DFT results

According to DFT-LDA, 2H-WSe<sub>2</sub> has a calculated E<sub>gap</sub> of 0.8 eV. In experiments on it, the band gap is 1.2 eV (2H, bulk, indirect).
At the revTPSS level, Sb<sub>3</sub>B<sub>5</sub>N<sub>8</sub> in P3m1 shows a density of states N(E) averaged over approximately E<sub>F</sub> ± 0.4 eV of 0.095 states/eV per atom.